DFT results

When the (111) surface plane of Ta4Ga2N [Pbam, #55] is calculated with DFT-r2SCAN, the vacuum work function is 4.05 eV.
We ran the study of a defect (r²SCAN+rVV10, against HSE06's band edges) on Na in an interstitial position in Hg2CdTe2Se [Cmc2_1, #36] and found that its formation energy of the defect with the Fermi level at mid-gap, under growth conditions that favour it is -0.10 eV and its interstitial E_f at EF = Eg/2 (elemental chemical potential) is -1.72 eV.
We ran DFT-r2SCAN on the (201) surface plane of Rb2TaNiSe4 [Fddd, #70] (remark: perhaps lowered by a distortion) and found that its surface energy is 0.17 J/m^2.
We ran r²SCAN+rVV10 on the (10-12) surface of Sc10Ge3Te3 [P-62m] and found that its surface energy is 1.15 J/m^2.
We ran DFT-r2SCAN on the (112) surface of NaErF4 [I41/amd] (remark: 4f levels left out) and found that its IP is 9.01 eV.
When KPN2 [I-42d, #122] is calculated with r²SCAN+rVV10, the net spin moment is 0.00 μB per atom.
We ran r²SCAN+rVV10 on ThGeTe4 [Cmc21] and found that its formation energy from the elements is -0.75 eV atom⁻¹.
We ran DFT-r2SCAN on Li3IrO4 [Cmmm, #65] and found that its elongation of the equilibrium morphology is 1.01, its particle flatness (Wulff model) is 1.26, its fraction of the Wulff shape covered by the predominant {hkl} family is 34 %, its mean surface energy of the equilibrium morphology is 1.04 J/m^2, its formation energy of a 5 nm nanoparticle is -1.572 eV atom⁻¹ and its ECS sphericity is 0.91.
When Sc4PS2 [Cmcm, #63] is calculated with r²SCAN+rVV10, the net spin moment is 0.00 μB per atom.
When CuCdGaS3 [I-42d, #122] is calculated with DFT-r2SCAN, the bulk modulus K is 75 GPa.
We ran DFT-r2SCAN on He in an interstitial position in Ba2CaO3 [P-3m1, #164] and found that its He binding energy (one added atom) is -1.05 eV, its excess volume of the cell with one added He atom over the pristine cell is 4.9 Å³ and its change in total magnetic moment of the cell on adding one He atom is 0.00 μ_B.
We ran r²SCAN+rVV10 on hcp Mg [P63/mmc] and found that its calculated density is 1.80 g/cm^3, its formation energy with respect to competing phases is -1 meV per atom, its E_coh is 1.82 eV atom⁻¹ and its DOS at EF is 0.36 per eV per atom. Experiment gives it a density of 1.74 g/cm³ (hex) and a cohesive energy of 1.52 eV per atom (hcp).